Simulation summary

With r2SCAN+rVV10, we obtain for potassium trichlorogermanate [P2_12_12_1] a ΔE_f of -1.5 eV atom⁻¹.